Q: What does r2SCAN give for a (100) slab of ZnS (zinc sulfide) (space group P42/mnm)?
A: The valence band maximum below the vacuum level is 6.34 eV.
In experiments on ZnS (phase not stated), the ionisation energy is 7.5 eV (photothreshold).

Q: What does r2SCAN give for a (10-1) slab of Na2BiSbSe4 (space group P21/c)?
A: The surface formation energy is 0.28 J/m2.

Task: estimate the r2SCAN result for the (331) surface of ScHfAu2 (space group Fm-3m).
Answer: surface formation energy 1.47 J/m2

Task: estimate the r²SCANh result for bismite (bismuth oxide).
Answer: εs 29.9
In the lab, it shows a static permittivity of 18.2 (298 K, at 2 MHz).

Q: What does r2SCAN give for LiAlSi2O6 (space group C2/c)?
A: The mass per unit volume is 3.17 g/cm^3, the energy above the convex hull of competing phases is 7 meV per atom and the cohesive energy is 6.18 eV atom⁻¹.
Experiment gives LiAlSi2O6 (C2/c) a density of 3.19 g/cm³ (spodumene, calculated from X-ray cell).

Q: What does r²SCAN+U give for the tantalum molybdenum oxide TaMoO4 (space group I41md)?
A: The lowest optical phonon frequency at Γ is 103 cm^-1.

Q: What does r2SCAN give for a (001) slab of barium tantalum nitride BaTaN2 (space group P4/nmm)?
A: The surface formation energy is 0.21 J/m2.

Task: estimate the r2SCAN result for K3BaMn6Ga2As8 (space group P-3m1).
Answer: incompressibility 43 GPa

Q: What does HSE06 give for the lanthanum gallium titanium oxide La8Ga2Ti2O19 (space group Pm) (remark: without LO-TO splitting)?
A: The highest-frequency Γ mode without LO–TO splitting is 819 cm^-1.

Task: estimate the r²SCAN+rVV10 result for the (010) surface of Ag3TaSe2S2 (space group Pmn21).
Answer: valence band maximum below the vacuum level 6.07 eV

Task: estimate the r²SCAN, of the electrons alone, at long wavelengths result for the lithium bismuth sulfide LiBiS2 (space group R-3m).
Answer: birefringence 0.571 and n 2.944

Q: What does r2SCAN give for Bi(IO3)(SO4) (bismuth iodate sulfate) (space group P21/c)?
A: The high-frequency dielectric constant ε∞ (r2SCAN) is 4.40.

Q: What does Boltzmann transport at a constant relaxation time (r²SCAN's bands fitted to HSE06's, with spin-orbit coupling) give for Na3P (sodium phosphide) (space group Pmmn) (temperature: 600, bands: hse06, doping: 21)?
A: The maximum p-type power factor at 600 K (τ = 10 fs) is 70.4 μW/(cm K²), the peak thermoelectric power factor (PF) for holes along the most favourable axis at 600 K with a constant relaxation time of 10 fs is 83.0 μW/(cm K²) and the p-type power factor anisotropy at 600 K (best-axis peak over worst-axis value at the same doping) is 1.5.

Q: What does r2SCAN give for the sodium platinum germanide Na2PtGe3 (space group P63/mmc)?
A: The magnetization M is 0.00 μB/atom.

Q: What does anisotropic Eliashberg theory in r²SCAN give for the cobalt nickel phosphide CoNi3P8 (space group R-3) (spin-orbit: if heavy)?
A: The superconducting transition temperature from anisotropic Eliashberg theory in r2SCAN, including any correction for spin-orbit coupling is 2.4 K.

Q: What does rev-vdW-DF2 give for OF2 (oxygen difluoride) (space group Imm2)?
A: The ΔHf is -0.04 eV atom⁻¹.

Task: estimate the r²SCAN+rVV10 result for Mg2GeSe3 (space group Imm2).
Answer: mass per unit volume 4.70 g/cm^3, energy above the convex hull of competing phases 62 meV per atom and cohesive energy 3.64 eV atom⁻¹

Q: What does r²SCAN+D4 give for ZrTe5 (zirconium pentatelluride) (space group Cmcm)?
A: The mass per unit volume is 5.87 g/cm^3, the energy above the convex hull of competing phases is -25 meV per atom and the density of states at the Fermi level is 0.02 per eV per atom.
Measurements on it find a density of 6.102 g/cm³ (X-ray lattice constants).

Task: estimate the r2SCAN result for a (114) slab of scheelite strontium tungstate (space group I41/a).
Answer: surface formation energy 0.66 J/m2

Q: What does r²SCAN+rVV10 give for NbSI3 (space group C2)?
A: The computed Eg is 1.28 eV.

Task: estimate the r2SCAN result for the thallium titanium oxide Tl2Ti2O7 (space group P21/c).
Answer: modulus of elasticity in shear 64 GPa and E 168 GPa

Q: What does r2SCAN give for the strontium copper silicide SrCu2Si (space group R-3m)?
A: The magnetization M is 0.00 μB/atom.

Q: What does Boltzmann equation in the hybrid HSE06 give for the nickel platinum oxide NiPtO3 (space group R3c) (temperature: 300)?
A: The mean relative phonon linewidth at room temperature (BTE, HSE06) is 0.73 % and the coherence (tunnelling) conductivity normalised to total κL at room temperature (HSE06 + BTE) is 0.49 %.

Task: estimate the r²SCAN+rVV10 result for the lanthanum beryllium nitride LaBe2N2 (space group I4/mcm).
Answer: modulus of elasticity in shear 73 GPa and E 186 GPa

Task: estimate the r²SCAN+rVV10 result for Rh4Si5Se3 (space group P1).
Answer: ΔHf -0.52 eV atom⁻¹

Q: What does r2SCAN give for Fe3Co4 intermetallic (space group P4/mmm)?
A: The ΔHf is -0.18 eV atom⁻¹.

Task: estimate the r2SCAN result for a (110) slab of manganese aluminum silicide MnAlSi (space group P4/nmm).
Answer: work function φ 4.14 eV

Task: estimate the r²SCAN+rVV10 result for the scandium iridium selenide ScIrSe3 (space group Pna21).
Answer: mass per unit volume 7.93 g/cm^3, energy above the convex hull of competing phases 175 meV per atom and cohesive energy 4.96 eV atom⁻¹

Q: What does r²SCAN+U give for Cu2ZnO3 (space group I-4m2)?
A: The average volume per atom is 11.2 A^3/atom.

Q: What does r2SCAN give for Zr8Ta3SbO26 (space group P1)?
A: The mass per unit volume is 6.67 g/cm^3, the energy above the convex hull of competing phases is 21 meV per atom and the cohesive energy is 7.17 eV atom⁻¹.

Task: estimate the r2SCAN result for a (211) slab of tantalum boride Ta3B2 (space group P4/mbm).
Answer: work function φ 4.06 eV

Task: estimate the HSE06 result for NbO(PO4) (space group P4/nmm).
Answer: computed Eg 4.99 eV